Simulation summary

According to r²SCAN+rVV10, polar orthorhombic (Pca21) Hf0.5Zr0.5O2 with Ba on 3.12% of the cation sites and compensating vacancies on 1.56% of the O sites (clamped to the polar phase's (001) plane at -1% biaxial strain, in its own lowest orientation, one quasi-random Zr16Hf15BaO63 cell) has an effective CN of Ba of 7.0, a mean bond length of barium atoms of 2.588 Å, an effective CN of Hf of 6.7, a mean bond length of hafnium atoms of 2.122 Å, an effective CN of Zr of 6.6 and a mean bond length of zirconium atoms of 2.136 Å.